bare Cu(111) surface, full inhibitor layer of pyridine (bound by pyridine → C5H4N* + ½ H2), grafting density 4.7 molecules/nm², 1.48 nm² simulation cell; r2SCAN+rVV10 (remark: the full layer is unfavourable at 200 °C and 100 Pa); mean surface-adsorbate C-Cu bond length: 2.06 Å; mean surface-adsorbate N-Cu bond length: 2.00 Å; average Bader charge on each molecule's largest adsorbed fragment: -0.48 e; shift in the slab cell's dipole moment on inhibitor coverage, relative to the uninhibited surface (positive end towards vacuum counted as positive): 2.17 e Å